{"formula": "calcium titanium trioxide", "sg": "#221", "case": "lattice parameters set to CaZrO3 values", "xc": "PBEsol", "effective mass of electrons [m_0]": 0.64}
{"formula": "HfTi3O8", "sg": "#65", "case": "+2% uniaxial deformation along [100], cell otherwise fixed", "xc": "GFN1-xTB (tight binding)", "remark": "doubtful", "effective mass of electrons [m_0]": 3.87}
{"formula": "Hf3ZrO8", "sg": "#221", "xc": "r²SCAN+rVV10", "effective mass of electrons [m_0]": 0.89}
{"formula": "Hf2Sn2SeS7", "sg": "#1", "xc": "PBEsol", "remark": "doubtful: the gap is so narrow that the bands may be inverted", "effective mass of electrons [m_0]": 0.51}
{"formula": "dipotassium sodium aluminum hexafluoride", "sg": "#225", "case": "(111) in-plane biaxial strain of +0.75%", "xc": "GLLB-SC", "effective mass of electrons [m_0]": 0.61}
{"formula": "Li3In2CoO6", "sg": "#12", "xc": "PBEsol", "remark": "doubtful", "effective mass of electrons [m_0]": 2.05}
{"formula": "dicopper sulfide", "sg": "#224", "xc": "WC", "effective mass of electrons [m_0]": 0.22}
{"formula": "InGa3Al2N6", "sg": "Cm", "xc": "PBE", "effective mass of electrons [m_0]": 0.18}
{"formula": "Y2ScGaN4", "sg": "#166", "xc": "PBE", "effective mass of electrons [m_0]": 0.32}
{"formula": "HgSc2S4", "sg": "#111", "xc": "LDA", "effective mass of electrons [m_0]": 0.28}
{"formula": "ScCdInO4", "sg": "#160", "case": "(11-20) in-plane biaxial strain of -3%", "xc": "PBEsol", "effective mass of electrons [m_0]": 0.29}
{"formula": "Zn3S2Se", "sg": "#156", "case": "(11-20) plane strained biaxially by +2.4%, remaining dimensions unchanged", "xc": "GLLB-SC", "effective mass of electrons [m_0]": 0.16}
{"formula": "Na6Cl5Br", "sg": "#65", "case": "(010) plane strained biaxially by -1.5%, remaining dimensions unchanged", "xc": "rev-vdW-DF2", "effective mass of electrons [m_0]": 0.38}
{"formula": "chalcopyrite silver gallium disulfide", "sg": "#122", "case": "(001) plane strained biaxially by +2%, remaining dimensions unchanged", "xc": "PBE", "effective mass of electrons [m_0]": 0.13}
{"formula": "RbLiTa2O6", "sg": "#155", "xc": "PBE", "effective mass of electrons [m_0]": 0.47}
{"formula": "InGaN2", "sg": "P3m1", "xc": "revPBE+D3(BJ)", "remark": "doubtful: the gap is so narrow that the bands may be inverted", "effective mass of electrons [m_0]": 0.04}